Q: What does DFT (r2SCAN) give for a hydrogen-for-carbon substitution in 3C-silicon carbide (space group F4̄3m) (uncharged, unpaired electrons: 1, H shifted off its ideal site)?
A: The distance r(H–Si) to the 2 nearest Si atoms adjacent to H or to its site before relaxation is 1.63 Å, the longitudinal force constant between H and each of the 2 nearest Si atoms neighboring it or its starting site is 2.5 eV/Å², the interatomic distance between H and the 3rd through 4th nearest of the silicon atoms neighboring it or its unrelaxed position is 2.53 Å and the k_stretch(H–Si) for the 3rd–4th closest Si to H among those adjacent to it or to its initial site is 0.8 eV/Å².